First-principles data

Within PBEsol, Pb$_3$HfTi$_2$O$_9$ (space group Cmmm) (2 GPa) is found to have a calculated band gap of 2.02 eV.
W$_2$MoGe$_3$Si$_3$ (space group I4mm) ((001) biaxial strain, ε = +2%) was studied in PBEsol, where its mean atomic volume equals 14.6 Å³/atom.
CaFeCoP$_2$ (space group I-4m2) was studied in r²SCAN, where its calculated band gap equals 0.00 eV.
Within Stillinger-Weber (force field), Zn$_6$SeTe$_5$ (space group P3m1) (-1% [1-100] uniaxial strain) is found to have a ΔE vs. the undeformed cell of 0.548 meV per atom and a uniaxial stress (+ tensile, − compressive) of -0.649 GPa.